Simulation summary

| formula | space group | case | method | remark | formation enthalpy [eV] |
|---|---|---|---|---|---|
| monoclinic VPt₄Pd₂ | #12 | neutral Pd-on-Pt antisite defect (Pd_{Pt}) (next to 4 Pd, 6 Pt and 2 V), 28-atom host supercell, chemical potentials taken from the elemental phases | SG4 | doubtful: it includes the strain energy of another functional's geometry | 0.12 |
| cubic CsMnCl₃ | #221 | neutral H interstitial (Hᵢ), 30-atom host supercell, chemical potentials taken from the elemental phases | WC | doubtful: it includes the strain energy of another functional's geometry | 1.41 |